formula & symmetry & system & method & remark & isotropic ¹¹⁵In hyperfine coupling a [MHz] & axial ¹¹⁵In hyperfine coupling b (A∥ = a + 2b) [MHz] \\
\hline
bixbyite In$_{2}$O$_{3}$ & - & O-site vacancy, charge +1, spin 1/2, about C1 symmetry, nucleus: In with 5 O at 2.11 to 2.16 Å, 4.06 Å from the atom with the most spin & HSE06 & probably depends on the cell's size; the isotropic part lacks core polarization & 688 & 14.1 \\
ZnGaInO$_{4}$ & P2/m & N interstitial, Ga and Zn ordered in rows, charge +1, spin 1, about Cs symmetry, nucleus: In with 6 O at 2.10 to 2.31 Å, 2.95 Å from the atom with the most spin & PBEsol on HSE06 geometries & this charge is never the stable one; the isotropic part lacks core polarization & 31.1 & 4.35 \\